First-principles data

Q: What does HSE06-D3(BJ)//r²SCAN+rVV10 give for the reaction O-SiH2(NEt2)* + OH → O-SiH2(NEtCHMe)* + H2O (hydrogen abstraction by a radical; following O-H* + SiH2(NEt2)2 → O-SiH2(NEt2)* + HNEt2; the grafted Si is bonded to one O of the surface) on α-cristobalite SiO2(101) slab with 4.9 single Si–OH groups per square nanometer of surface (cell area 1.63 nm²) (remark: not checked against measurements; no saddle was found)?
A: The overall activation energy (maximum energy increase from any state to any later state, including desorption) is 0.22 eV.